Task: estimate the DFT-r2SCAN result for hexagonal close-packed aluminum.
Answer: unscreened plasma energy of free electrons 12.74 eV, least unscreened plasma energy over polarisations 12.42 eV, lowest plasmon 16.06 eV, plasmonic quality −ε1/ε2 at 633 nm 3.4, sunlight absorbed by an opaque piece 7 % and daylight through a 10 nm film 8 %
In experiments on Al (Fm-3m), the plasma energy is 15.1 eV (Drude plasma energy).